Calculated properties

Crystal	Functional	Result
TiN on 2.5 nm HfO2 and 0.4 nm SiO2	our DFT code (LDA)	threshold voltage -0.395 V; log10 of the gate leakage current density -2.08 A/cm²; effective work function of the gate electrode (Φ_m,eff) 3.80 eV; work per unit area to separate the interface into two free surfaces 3.40 J m⁻²
TaC/2.5 nm HfO2/0.5 nm SiO2 gate stack (cap plane: 1 Al, O plane: 3 N)	VASP (PBE)	threshold voltage -0.396 V; log10 of the gate leakage current density -2.55 A/cm²; effective work function of the gate electrode (Φ_m,eff) 3.81 eV
HfN on 2.2 nm HfO2 and 0.7 nm SiO2, oxygen plane with 2 C and 1 N	our DFT code (PBE)	threshold voltage 0.128 V; log10 of the gate leakage current density -4.89 A/cm²; effective work function of the gate electrode (Φ_m,eff) 4.34 eV; work per unit area to separate the interface into two free surfaces 8.34 J m⁻²
TiC-gated stack of 2.1-nm-thick HfO2 on 0.5-nm-thick SiO2 with 4 N at the second atomic plane and with 3 of the O-plane sites and 4 of the contact-plane sites left empty	our DFT code (r2SCAN)	threshold voltage -0.263 V; log10 of the gate leakage current density -1.61 A/cm²; effective work function of the gate electrode (Φ_m,eff) 3.94 eV